Calculated properties

HSE06 hybrid DFT predicts that a substitutional Ni impurity at the Cu site in cubic YbPdCu4 [F-43m, no. 216] (sublattice concentration 1/16) has a substitution energy E_sub of 0.2 eV.

r2SCAN meta-GGA predicts that a substitutional Al impurity at the Pt site in tetragonal CoPtNi2 [P4mm, no. 99] (sublattice concentration 1/8) has a substitution energy E_sub of -1.6 eV.

SevenNet-l3i5 (machine-learned potential) predicts that a substitutional Al impurity at the Si site (site 2 of 3) in rhombohedral Si7CGe6 [R3, no. 146] (sublattice concentration 1/14) has a substitution energy E_sub of -0.3 eV.

DFT-LDA gives Ag substituting for Mg in BaMgBiF [P4/nmm] (1 in 8) (remark: doubtful: it includes the strain energy of another functional's geometry) a substitution energy E_sub of 1.0 eV.

PET-OMat-S (machine-learned potential) gives a substitutional Mo impurity at the Fe site (next to 4 Fe and 8 Ni) in orthorhombic Fe3Ni5 [Cmmm, no. 65] (sublattice concentration 1/12) a substitution energy E_sub of 0.6 eV.

HSE06 hybrid DFT gives a substitutional Si impurity at the P site in tetragonal AgZnPS4 [I-4, no. 82] (sublattice concentration 1/5) (remark: doubtful: it includes the strain energy of another functional's geometry) a substitution energy E_sub of 0.1 eV.

DFT (PBEsol) predicts that a substitutional Cd impurity at the Tl site in monoclinic RbTlIn2I4 [P2/m, no. 10] (sublattice concentration 1/4) has a substitution energy E_sub of 1.3 eV.

DFT (PBEsol) gives a substitutional Ga impurity at the Sn site (site 2 of 2) in a sheet of HfSn2PtSe8 (sublattice concentration 1/6) a substitution energy E_sub of 0.4 eV.

r2SCAN meta-GGA predicts that Rh substituting for Cu in delafossite LaCuO2 [R-3m] (1 in 8) has a substitution energy E_sub of 1.6 eV.

AM05 gives La substituting for Sr in SrAu4Sn [F-43m] (1 in 4) (remark: doubtful: it includes the strain energy of another functional's geometry) a substitution energy E_sub of -0.5 eV.

r²SCAN+rVV10 predicts that a substitutional Sb impurity at the Se site (site 6 of 8) in monoclinic HfZrTa2Se8 [Cm, no. 8] (sublattice concentration 1/16) has a substitution energy E_sub of 1.9 eV.

r2SCAN meta-GGA predicts that a substitutional Ga impurity at the Al site in cubic Fe3Al (triiron aluminide) [Fm-3m, no. 225] (sublattice concentration 1/8) has a substitution energy E_sub of 0.3 eV.

r2SCAN meta-GGA predicts that a substitutional Al impurity at the Sn site (site 1 of 2) in monoclinic Ge3Sn2SiN8 [Pm, no. 6] (sublattice concentration 1/4) has a substitution energy E_sub of -2.8 eV.

DFT-LDA gives a substitutional Bi impurity at the Hf site in monoclinic Hf2ZrTiSe8 [C2/m, no. 12] (sublattice concentration 1/8) (remark: doubtful: it includes the strain energy of another functional's geometry) a substitution energy E_sub of 3.6 eV.

r²SCAN+D3(BJ) predicts that a substitutional Al impurity at the Cu site in chalcopyrite copper gallium sulfide (sublattice concentration 1/10) has a substitution energy E_sub of 2.3 eV.

BLYP gives a substitutional Si impurity at the In site (site 1 of 2) in triclinic CuZn3InS5 [P1, no. 1] (sublattice concentration 1/4) (remark: doubtful: it includes the strain energy of another functional's geometry) a substitution energy E_sub of 1.6 eV.